Simulation summary

Formula & Space group & Method & V/N [Å3/atom] \\
\hline
MoSi2-type AlCr$_2$ & - & BEEF-vdW & 12.6 \\
FrAuS & Cmcm & rMS-RPBEl & 43.4 \\